Calculated properties

[RPBE//rev-vdW-DF2] H-transfer step from adsorbed CH₂CH(O)CHC to the Ir(111) surface, CH₂CH(O)CHC* → CHCH(O)CHC* + H* (remark: not checked against measurements): ΔE of reaction with adsorbates at infinite separation = 0.45 eV
[PBE0-D3(BJ)] gas-phase reaction Hacac → CH3C(O)CHC(CH2)OH + H, Hacac: acetylacetone (enol) (remark: not checked against measurements): reaction enthalpy at 298 K = 368.8 kJ/mol, reaction entropy ΔS at T = 298 K and p = 1 bar = 109 J/(mol K)